Computed values

* monoclinic AlAgSb4O12 (P2/m): SevenNet-l3i5 (machine-learned potential) formation energy per atom -1.37 eV per atom
* rhombohedral Bi2CuLiS6 (R3): r2SCAN meta-GGA (remark: doubtful: it includes the strain energy of another functional's geometry) formation energy per atom -0.23 eV per atom
* Ga3Te4 (Fd-3m): r2SCAN meta-GGA formation energy per atom -0.22 eV per atom
* Cs2PtI6 (Fm-3m), +2.4% biaxial strain in the (001) plane, other dimensions held: DFT (PBEsol) energy difference ΔE with respect to the unstrained lattice 3.014 meV per atom, average in-plane normal stress (+ tensile, − compressive) 0.477 GPa
* tetragonal Pd2Pt (I4/mmm), under uniaxial strain of -2% in the [100] direction: DFT (PBE) cell parameter along the c axis 12.03 Å, ρ_calc 14.77 g cm⁻³, mean distance to the closest neighbouring atom 2.732 Å, shortest Pt–neighbor distance in the first coordination shell 2.732 Å, first-shell Pt bond distance (max.) 2.799 Å, avg. transverse strain εT 0.738 %
* orthorhombic ordered Sc0.875Al0.125N (Fmm2): r2SCAN meta-GGA ρ_calc 3.635 g cm⁻³, mean distance to the closest neighbouring atom 2.069 Å, lattice constant a 7.321 Å, lattice parameter b 8.932 Å, cell parameter along the c axis 12.68 Å, ⟨dNN⟩ (Sc site, 4-fold coordination) 2.155 Å
* rhombohedral NiCo3Si4 (R3), P = 6 GPa: DFT (PBEsol) lattice constant a 6.165 Å, cell parameter along the c axis 7.587 Å, ρ_calc 6.938 g cm⁻³, mean distance to the closest neighbouring atom 2.290 Å, shortest Ni–neighbor distance in the first coordination shell 2.313 Å, first-shell Ni bond distance (max.) 2.688 Å
* orthorhombic InAgAsCl (I2_12_12_1): HSE06@PBE calculated Eg^dir 1.149 eV